DFT results

Crystal; Symmetry; System; Method; Remark; Result
ThCr2Si2-type YIr₂Si₂; -; -; r²SCAN + spin-orbit coupling; not checked against measurements; "combined area of the spin-up and spin-down Fermi surfaces 17.8 Å⁻²; vF (Fermi-surface average) 6.65 ×10⁵ m/s; electronic density of states at the Fermi energy, N(EF) 0.381 states/(eV atom)"
amorphous In-Ga-Zn-O (In:Ga:Zn = 3:2:1); -; "O atom (bonded to 2 In, 1 Ga and 1 Zn; 3.20 Å from the defect) at interstitial H (charge +1; as a hydroxyl; nearest metals Ga at 2.4 Å, Zn at 2.5 Å, Ga at 3.1 Å, In at 3.2 Å and Zn at 3.7 Å)"; LAK on r²SCAN geometries; "such values missed their lab check; a learned potential made the glass"; oxygen-17 quadrupolar coupling C_Q 3.88 MHz
amorphous In-Ga-Zn-O (In:Ga:Zn = 2:1:3); -; "In atom (bonded to 5 O; 3.81 Å from the defect) at interstitial H (charge -1; as a hydroxyl; nearest metals Zn at 2.5 Å, Zn at 2.6 Å, In at 2.7 Å, In at 2.9 Å and Zn at 2.9 Å)"; HSE06 on r²SCAN geometries; "such values missed their lab check, which had only other elements; a learned potential made the glass; it may ionize in a larger cell; metals trap two of the electrons, and in HSE06 such forms are almost never as stable as charge +1"; ¹¹⁵In nuclear quadrupole coupling constant (C_Q) 190 MHz
gaseous InCl(NEtMe); -; name: chloro(ethylmethylamido)indium; ωB97X-D3(BJ); -; zero-point energy EZP 2.963 eV
gas-phase reaction Rh(MeCp)(chd) → Rh(cyclo[CH2CHCHCHCHCH]) + cyclo[C(CH3)CHCH2CHCH]; -; chd: 1,3-cyclohexadiene; r²SCAN+rVV10//PBE0-D3(BJ); "the same calculation in ωB97M-V missed its lab check on main-group barriers; the saddle lies below the separated products"; activation enthalpy of an individual reaction step at 298 K 271.0 kJ/mol
CdTe; F4̄3m, No. 216; under uniaxial tension along [100], all other stress components relaxed; r2SCAN; -; "length of the most stretched Cd–Te bond at 12.5% tensile strain 2.880 Å; length of the most stretched Cd–Te bond at 15% tensile strain 2.893 Å; length of the most stretched Cd–Te bond at 17.5% tensile strain 2.907 Å; length of the most stretched Cd–Te bond at 20% tensile strain 2.923 Å; length of the most stretched Cd–Te bond at 22.5% tensile strain 2.941 Å; length of the most stretched Cd–Te bond at 25% tensile strain 2.960 Å"
Si(111), with one F on each top Si atom; -; "etch step (*Si)SiF3 + H2O(g) → *SiH + SiF3(OH)(g) (H2O breaking the last Si-Si back bond; once the site has reacted with 2 F2), 1.15 nm² cell"; RPBE//r²SCAN+rVV10; "r2SCAN+rVV10 missed its lab check on barriers; an adsorbed atom starts beneath the surface; may include the relief of strain in an etched pit; other bonds change too"; energy barrier for the back reaction from the adsorbed product complex 2.59 eV
bare TiN(100) slab; -; "reaction SiMe3(NHSiMe3) → C6H18NSi2* + H* (by C-H scission, with the H going to the surface's N; SiMe3(NHSiMe3) = hexamethyldisilazane), in-plane cell area 1.16 nm², pressure of the gas 10 Pa"; transition-state theory on optB88-vdW//r²SCAN+rVV10; "r2SCAN+rVV10 missed its lab check on sticking probabilities; the product can fall back, so it assumes a further step that takes 1 s; with estimated vibrations"; "log10 of the site-normalized net reaction rate in s⁻¹ at 150 °C, with competing channels neglected -13.0; log10 of the site-normalized net reaction rate in s⁻¹ at 250 °C, with competing channels neglected -13.1; log10 of the site-normalized net reaction rate in s⁻¹ at 350 °C, with competing channels neglected -13.2; log10 of the site-normalized net reaction rate in s⁻¹ at 450 °C, with competing channels neglected -13.2"
WSi₂ (C11b) (211) twin boundary with S on W sites; -; areal solute density 1/0.85 nm⁻²; r2SCAN; "not checked against measurements; the solute relaxes over 1 Å off that site"; minimum segregation energy over all sites, relative to a substitutional site in bulk WSi₂ (negative if bound) -2.35 eV
the reaction Mo(CH3)* → Mo* + CH3* on Mo(321); -; -; optB88-vdW//rev-vdW-DF2; "the same calculation in rev-vdW-DF2 missed its lab check; no saddle, as the path falls straight to the products"; maximum energy along the proposed reaction path, relative to the adsorbed reactant 0.03 eV
H–I bond scission of HI* to H* + I* over the Al/Rh termination of RhAl(110); -; -; harmonic transition-state theory on rev-vdW-DF2; "this method missed its lab check on barriers; the saddle is mainly another motion than the bond's breaking"; "log10(k1/s⁻¹), forward step, T = 200 °C 12.2; log10(k1/s⁻¹), forward step, T = 300 °C 12.2; log10(k1/s⁻¹), forward step, T = 400 °C 12.2; log10 of the reverse rate constant in s⁻¹ at 300 °C, per site at unit coverages -3.5; log₁₀ of the surface reaction probability per collision from the gas phase at 300 °C 0.0"
Ti_3/α-cristobalite SiO₂(101), F coverage 4.9 per nm²; -; -; r²SCAN+rVV10; "this method missed its lab check; reactions weren't searched for, so a lower one may exist"; energy of the configuration with broken surface bonds relative to the lowest-energy intact one -3.26 eV
Ru(101̄0) with one top-layer Ru atom replaced by O; -; off-site relaxation of O; rev-vdW-DF2; "this method missed its lab check on pure metals; metastable, as the impurity lies lower away from the site"; "formation energy of substitutional O on the Ru site relative to H₂O(g) − H₂(g) and Ru(s) 0.71 eV; seg. energy (ref. like site at depth 4.6 Å, negative favors this site) -3.00 eV"
amorphous indium-gallium oxide (1:1 In:Ga); -; O atom (bonded to 2 In and 1 Ga at 1.80 to 2.22 Å), quenched structure 1, no defects; r2SCAN; "such values missed their lab check; a learned potential made the glass"; "oxygen-17 quadrupolar coupling C_Q 3.86 MHz; quadrupolar asymmetry parameter ηQ 0.65"
aqueous Al–O bond breaking by the HF₂⁻ ion in a silicate of aluminum modeled as the cluster [Al(OH)₃-OSi(OH)₃]⁻; -; with 3 extra explicit water molecules and 1 M etchant, route where the new group first attaches to the metal; LC-ωPBE-D3(BJ)/SMD//B3LYP-D4; "this method missed its lab check; continuum solvation is poor at so high a charge; the metal has fewer neighbors than in many solids, so may react far more easily than its film; the metal may hold too few waters; ωB97M-V's barriers on metals are below measured ones; forms with a further bridge, which can be much lower, were left out"; "largest free energy barrier at 25 °C measured from the reactants or any preceding minimum 45.4 kJ/mol; base-10 logarithm of the per-bond Eyring rate in s⁻¹ at 25 °C and an etchant concentration of 1 mol L⁻¹ 4.8"
rock-salt MgO; -; interstitial As atom (Asᵢ), 1E20 defects/cc, defect charge +3, free-carrier scattering off; r²SCAN + T-matrix and Boltzmann transport; "this method missed its lab check on dopants that give free carriers; the defect's scattering is probably a little low"; "⟨τph-def⁻¹⟩ at 2 THz (IFC perturbation only) 28 ns⁻¹; ⟨τph-def⁻¹⟩ at 3 THz (IFC perturbation only) 170 ns⁻¹; ⟨τph-def⁻¹⟩ at 4 THz (IFC perturbation only) 310 ns⁻¹; ⟨τph-def⁻¹⟩ at 6 THz (IFC perturbation only) 380 ns⁻¹; ⟨τph-def⁻¹⟩ at 8 THz (IFC perturbation only) 300 ns⁻¹; ⟨τph-def⁻¹⟩ at 12 THz (IFC perturbation only) 360 ns⁻¹"